DFT results

When Au4In3Sb (Cm) is calculated with RPA@r2SCAN (remark: doubtful: it includes the strain energy of another functional's geometry), the formation energy referenced to the P21/m phases of AuSb and AuIn is 10.25 meV atom⁻¹.